DFT results

Crystal  Symmetry  System  Method  Average isomer shift relative to InSb [mm/s]
CrSb2  P-1  121Sb Mössbauer spectrum  DFT-r2SCAN  -0.87